Formula & System & Functional & Remark & Magnitude of the difference between its faces' vacuum levels [eV] \\
\hline
slab model of the tetragonal ZrO2 (100) surface (P42/nmc, free-standing, 8 cation layers) & indexed on a 3.6 × 3.6 × 5.2 Å cell, with 3 NH3 taken up on each face per 37 Å² cell & r2SCAN+rVV10 & not checked against measurements; some molecules are loosely bound and turn easily; sensitive to the arrangement of H & 0.02 \\
substrate-free HfO2 film 6 cation layers thick, cut parallel to the (100) plane of the antipolar Pbca crystal & indexed on a 10.0 × 5.2 × 5.0 Å cell, with 1 NH3 taken up on each face per 26 Å² cell & r2SCAN on r2SCAN+rVV10 geometries & not checked against measurements; sensitive to the arrangement of H & 0.01 \\